DFT results

Formula  System  Method  Result
[VO2(C3H4O4)(H2O)3]+ (solvent: water)  distorted octahedral, singlet, ligand bound by 1 carboxyl O, protonated at carboxyl O ×2; ligand, in any protonation state: malonate  ωB97M-V/SMD//B3LYP-D4 with no outer waters  V-O(carboxyl) bond order (Wiberg) 0.16; Wiberg bond order, V–oxo (minimum) 1.93; maximum vanadium–oxo bond order (Wiberg) 1.94; lowest V–OH2 Wiberg bond index 0.19; max. WBI(V–OH2) 0.35
aqueous [VO2(C2H4NO2)(H2O)]  distorted trigonal bipyramidal, singlet, ligand bound by 1 amine N and 1 carboxyl O; ligand, in any protonation state: glycinate  ωB97M-V/SMD//B3LYP-D4 with no outer waters  V-O(carboxyl) bond order (Wiberg) 0.43; V–ligand Wiberg bond order (amine N donor) 0.43; V–oxo Wiberg bond index 1.85; Wiberg bond index (WBI) of the V–water bond 0.31